Simulation summary

| formula | case | theory | remark | result |
|---|---|---|---|---|
| free-standing ZrO2 slab (parent phase: monoclinic P21/c, orientation: (-101), cation layers: 8) | NH3 adsorbed on both faces, 3 per 35 Å² on each | r²SCAN+rVV10 | not checked against measurements; some molecules are loosely bound and turn easily; sensitive to the arrangement of H | Δd_1,2/d_bulk (cation layers counted from the higher-vacuum-level face) -4.3 %; Δd_2,3/d_bulk (cation layers counted from the higher-vacuum-level face) 2.7 %; Δd_3,4/d_bulk (cation layers counted from the higher-vacuum-level face) 0.7 %; Δd_4,5/d_bulk (cation layers counted from the higher-vacuum-level face) 0.3 %; Δd_5,6/d_bulk (cation layers counted from the higher-vacuum-level face) 0.8 %; Δd_6,7/d_bulk (cation layers counted from the higher-vacuum-level face) 1.5 % |
| free-standing (001) slab of polar orthorhombic (Pca21) HfO2 with 6 cation layers | polar c axis, 2 O replaced by NH per 26 Å² cell on each surface, faces labeled by the as-cut polarization | r²SCAN+rVV10 | not checked against measurements; the film left that phase as it relaxed, and what it became depends on the search | relaxation of the metal-layer spacing d_1,2 compared with the bulk crystal (first layer on the positive side of the polarization) -0.9 %; relaxation of the metal-layer spacing d_2,3 compared with the bulk crystal (first layer on the positive side of the polarization) 3.6 %; relaxation of the metal-layer spacing d_3,4 compared with the bulk crystal (first layer on the positive side of the polarization) 3.4 %; relaxation of the metal-layer spacing d_4,5 compared with the bulk crystal (first layer on the positive side of the polarization) 3.6 %; relaxation of the metal-layer spacing d_5,6 compared with the bulk crystal (first layer on the positive side of the polarization) -0.9 % |